DFT results

[HSE06] Be4N2S in Fd-3m: calculated E_g = 4.66 eV
[r2SCAN] Th2Y7C3N3F6 in P3m1, face: (0 1 5): area fraction of {015} facets in the Wulff shape = 40 %